| Compound | Space group | Case | Method | Remark | Result |
|---|---|---|---|---|---|
| sulfur-doped Si₃Ge (P-4m2) containing 7.5×10²⁰ cm⁻³ of substitutional S_Ge (6.25% of that sublattice) | - | periodically doped ordered alloy, neutral impurities, r2SCAN cell parameters from before doping, excluding SOC | HSE06 on r²SCAN geometries | not checked against measurements | theoretical band gap of the undoped host 0.908 eV |
| ZnO (wurtzite), Be content 25% of cation sites | - | (0001) film, biaxial strain ε = +2%, one Zn₃₆Be₁₂O₄₈ quasirandom cell, lowest-lying unconstrained +P to −P path found, 48 f.u. | DFT (PBEsol) | not checked against measurements | switching barrier 44.3 meV per formula unit |
| amorphous Si₃N₄ with 4.3 NH₂/nm² and 4.3 NH/nm² | - | band of the antisymmetric N-H stretch of NH2 bonded to Si (the lower in wavenumber of 2 such; one mode per cell) at the reacting site before the step N-H* + Hf(NMe2)4 → N-Hf(NMe2)3* + HNMe2, in-plane cell area of 1.2 nm² | DFT (PBEsol) | not checked against measurements; one small patch, and a learned potential made the glass; rough, from few k-points | infrared intensity (per cell, summed over both in-plane directions) 16 km/mol |
| 4H-SiC | P63mc | B on C's site next to S on C's site, in its lowest form at each charge | r2SCAN meta-GGA | not checked against measurements | lowest principal value of the elastic dipole (positive if it expands the crystal) (charge 0) 19.9 eV; middle principal value of the elastic dipole (positive if it expands the crystal) (charge 0) 21.6 eV; highest principal value of the elastic dipole (positive if it expands the crystal) (charge 0) 23.0 eV |
| substitutionally Ge-doped InAlP₂ (P-4m2, 1.56% of P sites, 3.4×10²⁰ cm⁻³) | - | periodically doped ordered alloy, neutral impurities, r2SCAN cell parameters from before doping, excluding SOC | r2SCAN meta-GGA | not checked against measurements | share of the conduction band edge on Ge 0.4 %; spin splitting of the conduction band edge (minority minus majority) 0.005 eV |
| all-amorphous HfO₂-on-In₃GaZn₂O₈ stack | - | interstitial O (charge 0; 2.8 Å into the amorphous HfO2 from the interface; nearest its centre are O at 0.0 Å, Hf at 2.1 Å and Hf at 2.2 Å) in a stack | PBEsol on HSE06 geometries | atoms' shifts narrowly missed their lab check; one small model of the interface; includes a wider rearrangement of the stack; atoms move off their sites | initial-state Hf 4f binding-energy shift caused by the defect (one atom 3.7 Å from the defect's centre) 0.03 eV; initial-state O 1s binding-energy shift caused by the defect (one atom 3.8 Å from the defect's centre) -0.06 eV |
| N2H4 adsorbed on Rh(111) precovered with 1.3 (Cp) per nm² | - | 1.57 nm² cell | RPBE//rev-vdW-DF2 | the same calculation in rev-vdW-DF2 missed its lab check on clean surfaces; the clean surface's cell may differ in width | change in adsorption energy from the clean surface (positive if weaker) 0.28 eV |
| β-Ga₂O₃ | C2/m, no. 12 | titanium incorporated on the gallium sublattice neighboring the hydrogen interstitial (Ti_Ga–Hᵢ), Ga site type: 6 × O at mean 2.00 Å, spin polarization 0 μB at q = +2 and 1 μB at q = +1, metastable minimum used for q = +1 | HSE06 hybrid DFT | the pair isn't bound at some charges; such energies were too low in their lab check | vertical photoionization energy (electron release from charge +1) 2.09 eV |
| bare Al(111) | - | reaction Et* + H* → C2H6 (ligand's removal by adsorbed hydrogen; following C2H6 → Et* + H*), 1.10 nm² cell | r²SCAN+rVV10 | not checked against measurements | activation barrier 0.88 eV; reverse barrier (from the adsorbed products) 1.76 eV |
| amorphous indium-gallium oxide (3:1 In:Ga) | - | O atom (bonded to 3 In and 1 Ga; 2.90 Å from the defect) at an O vacancy holding one H (charge +1; as H on metal; the missing O was bonded to 2 In and 2 Ga; nearest metals Ga at 1.9 Å, In at 2.3 Å, Ga at 2.4 Å, In at 2.5 Å and Ga at 3.4 Å) | r2SCAN meta-GGA | not checked against measurements; a learned potential made the glass; the structure isn't a minimum in HSE06; includes a lasting rearrangement of the glass; without the cell's charged background, about 0.2 eV higher per unit of positive charge; with the core hole its sign may differ | initial-state O 1s binding-energy shift (relative to its element's mean in the defect-free film) 0.65 eV; initial-state O 1s binding-energy shift (relative to the same atom without the defect) 0.29 eV |
| Si(001)-(2×1)-Br surface | - | neutral Pb atom on Si's site, A = 2.36 nm² per surface cell | rev-vdW-DF2//r²SCAN+rVV10 | r2SCAN+rVV10 missed its lab check | segregation energy from the ninth atomic layer to the sixth atomic layer (negative if favourable) -0.02 eV |
| AlN in the P63mc structure containing 6.7×10²⁰ tin impurities per cubic centimeter on 1.39% of the aluminum lattice positions | - | periodically repeated neutral dopants, lattice constants fixed at the undoped r2SCAN values, no SOC | TASK on r²SCAN geometries | not checked against measurements; one dopant per cell can't show mixed charge states | number of free carriers per dopant in the host's bands 0.00 |
| missing N atom near the interface of amorphous Al₂O₃ with amorphous Si₃N₄ | - | in a-Si₃N₄ 4.1 Å from interface 2, at a site bound to 2 Si, Fermi energy at the a-Si₃N₄ valence-band edge, against the isolated N₂ molecule | r2SCAN meta-GGA | one site in one model; its rebonding leaves an atom further out short of a bond; not converged with the cell's size; not checked against measurements | formation energy (charge +3) 1.12 eV |
| a-SiO₂ with OH:Si = 1:6 (Si₃₆O₇₅H₆ cell) | - | reaction Si-OH + H2S → Si-SH + H2O of one molecule with one Si-OH bond, breaking one 1.62 Å bond picked to give a low-energy product, where the target Si has 4 bonds to O and the outgoing O has 1 to H and 1 to Si, meeting at 118° | PBE0-D3(BJ) on r²SCAN+rVV10 geometries | the glass is a bond-switching model | theoretical gap of the cell at Γ (before the molecule comes) 8.32 eV; theoretical gap of the cell at Γ (with the molecule beside it, before it reacts) 6.54 eV; theoretical gap of the cell at Γ (at the transition state) 6.07 eV; theoretical gap of the cell at Γ (in the product) 6.64 eV |
| HfZrO4 | P-1 | Ba on Hf's site, an ordered alloy, in the growth that favours it most, with chemical potentials relative to the elements of -5.74 eV for Ba and -9.21 eV for Hf | r²SCAN with HSE06 band edges + a polaron self-interaction correction | not converged with the cell's size; not checked against measurements | formation energy with Fermi level at valence band top (charge -1) 7.00 eV |
| α-cristobalite SiO₂(101) surface with 4.9 single silanol groups per nm² | - | band of the O-H stretch of weakly hydrogen-bonded OH bonded to Si (one mode per cell) at the reacting site after the step O-H* + Hf(OiPr)4 → O-Hf(OiPr)3* + iPrOH, in-plane cell area of 1.6 nm² | r²SCAN+rVV10 | such values missed their lab check in r2SCAN+rVV10; the product may have lower forms | harmonic wavenumber 3744 cm-1; harmonic wavenumber with D in place of H 2727 cm-1 |